{"formula": "Bi3Sb5", "sg": "Cm", "case": "Cm order with 42% unlike pairs", "xc": "SevenNet-l3i5 (machine-learned potential)", "heat of formation [eV atom⁻¹]": 0.00}
{"formula": "orthorhombic O8Si2SnTi", "sg": "Immm, orthorhombic", "xc": "DFT (PBEsol)", "heat of formation [eV atom⁻¹]": -2.53}